Computed values

When MnFeAuAl (space group No. 216) is calculated with revPBE, the mean Fermi velocity is 4.895 10⁵ m/s and the largest spin moment on one atom is 3.115 μB.
When InBi (space group No. 59) is calculated with DFT (LDA) (remark: doubtful), the mean Fermi velocity is 9.761 10⁵ m/s.
When PbSnBi2 (space group No. 156) ((0001) plane strained biaxially by +1.5%, remaining dimensions unchanged) is calculated with DFT (LDA) (remark: doubtful), the mean Fermi velocity is 5.472 10⁵ m/s.
We ran WC on WC-type HfN (remark: doubtful) and found that its mean Fermi velocity is 3.253 10⁵ m/s.